{"compound": "α-cristobalite SiO2(101) surface with 2.4 OSi(CH3)3 and 2.4 OH groups per nm²", "system": "surface C atom (bonded to 3 H, and to S of the adsorbate; 1.2 Å below the adsorbate-free surface's top heavy atom) beside reacted atomic S (turned into CH3S (with CH3 from the slab, on Si)), coverage 0.61 per nm²", "method": "r2SCAN on r2SCAN+rVV10 geometries", "remark": "one of several forms of this termination; other products may be lower", "Bader effective charge of carbon in the ground state [e]": -0.13, "atoms-in-molecules (AIM) charge on C with the core vacancy present and its charge counted [e]": -1.12}
{"compound": "gas-phase dissociative ionization e⁻ + GaMe2(iBu) → GaMe2⁺ + iBu + 2 e⁻", "method": "CCSD(T)//ωB97X-D3(BJ)", "remark": "not checked against measurements", "thermodynamic threshold energy at 0 K [eV]": 9.13}
{"compound": "the reaction HfNI* + H* → HfN* + HI* on Hf/N-terminated HfN(100)", "method": "harmonic transition-state theory on RPBE//rev-vdW-DF2", "remark": "freeing the products takes more than this barrier; the path's real top is probably higher; only an estimate, as no saddle converged; a reactant or product has no intact minimum", "log10 of the forward rate constant in s⁻¹ at 200 °C, per site at unit coverages": -16.5, "log10 of the forward rate constant in s⁻¹ at 300 °C, per site at unit coverages": -11.5, "log10 of the forward rate constant in s⁻¹ at 400 °C, per site at unit coverages": -8.0}
{"compound": "Cu", "space_group": "Fm-3m", "system": "random distribution of Mg on the Cu sublattice, 5.8 per 100 lattice sites", "method": "DFT (PBEsol)", "shortest Mg–Mg distance [angstrom]": 2.73, "minimum Mg–Cu nearest-neighbor distance [angstrom]": 2.49, "shortest Cu–Cu distance [angstrom]": 2.43}
{"compound": "P at the Σ9 (114)[1-10] symmetric tilt grain boundary in fcc Rh", "system": "0.82 solute atoms per nm²", "method": "RPBE", "remark": "the same calculation in r2SCAN missed its lab check", "minimum segregation energy over all sites, relative to the most stable bulk Rh site (negative if bound) [eV]": -0.89}
{"compound": "amorphous oxide of In and Ga in the atomic ratio 1:5", "system": "O atom (neighbours Ga at 1.86 Å (which has 5 O), Ga at 1.89 Å (3 O), In at 2.11 Å (5 O); 2.44 Å from the defect) at an O vacancy (charge 0; the missing O was bonded to 3 Ga; nearest metals Ga at 1.4 Å, Ga at 1.6 Å, Ga at 2.8 Å, Ga at 3.2 Å and Ga at 3.4 Å)", "method": "r2SCAN meta-GGA", "remark": "such values missed their lab check; a learned potential made the glass", "¹⁷O QCC (C_Q) [MHz]": 5.70, "electric-field-gradient (EFG) asymmetry η": 0.16}
{"compound": "gaseous Sb(tBu)Cl2⁺", "system": "doublet, cation of: (tert-butyl)dichloroantimony", "method": "ωB97X-D3(BJ)", "Hirshfeld charge on Sb [e]": 0.63, "Hirshfeld charge q(tBu) [e]": 0.47, "per-atom Cl Hirshfeld charge [e]": -0.05, "Hirshfeld spin population on the Sb atom": 0.38, "Hirshfeld spin population of the tBu ligand": 0.52, "Hirshfeld spin population per Cl atom": 0.05}
{"compound": "Si(100)-(2×1), with one H on each dimer atom", "system": "band of the C-C stretch of CH bonded to two C and Ru (mixed with the bend of CH bonded to two C and Ru; the 2nd highest in wavenumber of 3 such; one mode per cell) at the reacting site after the step Si-H* + Ru(EtCp)(dmpd) → Si-Ru(EtCp)* + Hdmpd (dmpd = 2,4-dimethylpentadienyl), 1.2 nm² cell", "method": "DFT (PBEsol)", "remark": "not checked against measurements; the product may have lower forms; rough, from few k-points", "integrated IR absorption intensity per cell, summed over both in-plane polarisations [km/mol]": 3.6}
{"compound": "the reaction Al(N(CH3)2)2(EtCp)* → Al(N(CH3)2)(EtCp)* + N(CH3)2* on Al-terminated Ni2Al3(10-11)", "method": "harmonic transition-state theory on r2SCAN+rVV10//rev-vdW-DF2", "remark": "the same calculation in rev-vdW-DF2 missed its lab check on barriers; the barrier may be far too high, as the path may not begin at the reactant's lowest pose", "log10 kb (s⁻¹ per site, unit coverages) at 300 °C": 3.0, "log10 of the reactive sticking probability at 300 °C": 0.0}
{"compound": "wurtzite GaN", "space_group": "P6_3mc", "system": "calcium-tin pair (Ca_Ga–Sn_Ga), charge +1, spin 1/2, about C1 symmetry, nucleus: Ga with 4 N at 1.93 to 1.95 Å, 4.65 Å from the atom with the most spin", "method": "DD-PBE0 on HSE06 geometries", "N↑ − N↓ in the atom's Voronoi cell [electrons]": 0.004}
{"compound": "Si0.5Ge0.5(100)(2×1) with two H per dimer (one on each atom)", "system": "etch step (*Ge)2(*SiH)Ge• + SF6(g) → (*Ge)2(*SiH)GeF + SF5(g) (the dangling bond taking F from SF6), 1.22 nm² cell", "method": "transition-state theory on HSE06-D3(BJ)//r2SCAN+rVV10 with a ωB97M-V cluster correction", "remark": "r2SCAN+rVV10 missed its lab check on barriers; one random arrangement of the alloy; semilocal DFT tends to lower or remove radicals' barriers", "common logarithm of the rate in s⁻¹ per empty site for crossing the barrier from the gas at 1 Torr and 25 °C": -7.3, "common logarithm of the rate in s⁻¹ per empty site for crossing the barrier from the gas at 1 Torr and 250 °C": -2.5, "common logarithm of the rate in s⁻¹ per empty site for crossing the barrier from the gas at 1 Torr and 600 °C": 0.3, "base-10 logarithm of the first-order rate constant in s⁻¹ for reaction of the adsorbed reactant at 25 °C": -0.4, "base-10 logarithm of the first-order rate constant in s⁻¹ for reaction of the adsorbed reactant at 250 °C": 5.6, "base-10 logarithm of the first-order rate constant in s⁻¹ for reaction of the adsorbed reactant at 600 °C": 8.9}
{"compound": "gas-phase dissociation ScCl3(NMe3)⁻ → ScCl2(NMe3) + Cl⁻", "method": "ωB97M-V//ωB97X-D3(BJ)", "remark": "not checked against measurements", "dissociation energy at 0 K [eV]": 2.31}
{"compound": "Al substituting for Si at the coincidence interface of Si-terminated NiSi2(111) with O-terminated α-quartz SiO2(0001)", "system": "one solute atom per 0.88 nm², matched at 7:4 surface cells, rotated by 19.1°, SiO2 strained by 2.4% and 2.4%", "method": "RPBE", "remark": "not checked against measurements; an idealized interface, with no sites tried inside the SiO2; the partner has distorted", "E_seg at the most stable segregation site, relative to a substitutional site in bulk NiSi2 (negative if bound) [eV]": -0.33}
{"compound": "AlN(10-10), with one F on each top Al and one H on each top N, after replacing 4.3 N per nm² by 3 F each", "system": "0.93 nm² cell", "method": "HSE06//r2SCAN+rVV10", "remark": "a rebuilt layer, which a real surface needn't reach", "ΔE_vac vs. the unmodified surface (referenced to the potential deep in the slab) [eV]": 0.27}
{"compound": "gaseous TiCl4(SMe2)", "system": "name: tetrachloro(dimethyl sulfide)titanium", "method": "G0W0@ωB97X-D3(BJ)//ωB97X-D3(BJ)", "remark": "not checked against measurements", "binding energy of occupied level 7, counted from the highest, with levels of like energy grouped [eV]": 13.0, "binding energy of occupied level 8, counted from the highest, with levels of like energy grouped [eV]": 13.7, "binding energy of occupied level 9, counted from the highest, with levels of like energy grouped [eV]": 13.8, "binding energy of occupied level 10, counted from the highest, with levels of like energy grouped [eV]": 15.2, "binding energy of occupied level 11, counted from the highest, with levels of like energy grouped [eV]": 15.6, "binding energy of occupied level 12, counted from the highest, with levels of like energy grouped [eV]": 16.2}
{"compound": "reaction IrCp(CO)2* → IrCp(CO)* + CO* on Ir(111) precovered with 5.0 O per nm²", "system": "1.61 nm² cell", "method": "optB88-vdW//rev-vdW-DF2", "remark": "the same calculation in rev-vdW-DF2 missed its lab check on clean surfaces' barriers; an adsorbate's ring lies on the surface, and has nearly left its metal", "transition-state energy relative to the adsorbed reactant [eV]": 0.53}
{"compound": "diamond-cubic Ge", "space_group": "Fd-3m", "system": "N on Ge's site next to Si on Ge's site, at the measured lattice, charge 0, spin 1/2, about Cs symmetry, nucleus: Ge with 4 Ge at 2.45 Å, 6.16 Å from the atom with the most spin", "method": "r2SCAN on HSE06 geometries", "N↑ − N↓ in the atom's Voronoi cell [electrons]": 0.021}
{"compound": "C vacancy near the interface of a SiO2 layer on 4H-SiC(1-100)", "system": "3.7 Å into the 4H-SiC from interface 1, at a site bonded to 4 Si", "method": "r2SCAN meta-GGA", "remark": "one site in one model; shallow levels aren't counted", "q(EF = E_VBM), 4H-SiC [e]": 2, "stable charge state for EF at the 4H-SiC conduction band minimum [e]": -2}
{"compound": "bare amorphous Al2O3", "system": "surface Al atom (bonded to 4 O, and to O of the adsorbate; 1.1 Å below the adsorbate-free surface's top heavy atom) beside intact adsorbed acetic acid, coverage 0.90 per nm²", "method": "PBEsol ΔSCF on r2SCAN+rVV10 geometries", "remark": "one small patch, and a learned potential made the glass; at best metastable, as a reacted form is lower", "EB(Al 2p3/2) − EB(substrate Al 2p3/2) [eV]": 0.37}
{"compound": "(111) face of bare silver", "system": "ordered monolayer of the phosphonic acid C12H24F3O3P (R-PO(OH)2 → RPO3H* + ½ H2, R = 12,12,12-trifluorododecyl), 3.97 molecules per nm², 2 per cell", "method": "rev-vdW-DF2", "remark": "this kind of calculation missed its lab check", "monolayer thickness (top atom of the uncoated surface to top atom of the molecules, excluding H) [angstrom]": 15.3}
{"compound": "hydroxylated (0001) slab of wurtzite ZnO (bridging OH: 5.6 nm⁻²)", "system": "C atom (bonded to 3 F and C; one of 2 alike) of intact adsorbed hexafluoroacetylacetone (enol), coverage 0.92 per nm²", "method": "PBEsol ΔSCF on r2SCAN+rVV10 geometries", "remark": "not checked against measurements; the slab has an unscreened polarization field; a bond of the surface opens", "carbon 1s core-level shift relative to C bonded to 3 F and C in hexafluoroacetylacetone vapour, averaged over 2 such atoms [eV]": -3.73}
{"compound": "pristine InP(110)", "system": "C atom (bonded to 3 H and N; one of 6 alike) of intact adsorbed HfCp(NMe2)3, coverage 0.68 per nm²", "method": "r2SCAN on r2SCAN+rVV10 geometries", "Bader effective charge of carbon in the ground state [e]": 0.37, "atoms-in-molecules (AIM) charge on C with the core vacancy present and its charge counted [e]": -0.77, "Bader electrons gained by the adsorbate upon core-hole creation (overestimates the charge transfer)": 0.13, "range of initial-state C 1s core-level shifts among like atoms (max − min) [eV]": 0.45}
{"compound": "β-Si3N4(10-10) functionalized with NH2 at 4.5/nm² and NH at 4.5/nm²", "system": "band of the antisymmetric N-H stretch of weakly hydrogen-bonded NH2 bonded to Si (one mode per cell) at the reacting site after the step N-H* + Hf(NMe2)4 → N-Hf(NMe2)3* + HNMe2, 1.3 nm² cell", "method": "DFT (PBEsol)", "remark": "not checked against measurements; the product may have lower forms; rough, from few k-points", "integrated IR absorption intensity per cell, summed over both in-plane polarisations [km/mol]": 160}
{"compound": "amorphous Ga-Zn oxide (Ga:Zn = 1:5)", "system": "O atom (bonded to 1 Ga and 3 Zn; 2.76 Å from the defect) at an O vacancy with one H 2.8 Å away (charge -1; as H on metal; the missing O was bonded to 1 Ga and 2 Zn; the metals nearest to the vacant site are Zn at 1.5 Å, Ga at 1.6 Å, Zn at 1.9 Å, Zn at 3.2 Å and Zn at 3.5 Å)", "method": "r2SCAN meta-GGA", "remark": "such values missed their lab check; a learned potential made the glass; metals trap two of the electrons, and in HSE06 such forms are almost never as stable as charge +1", "¹⁷O QCC (C_Q) [MHz]": -4.69, "electric-field-gradient (EFG) asymmetry η": 0.56}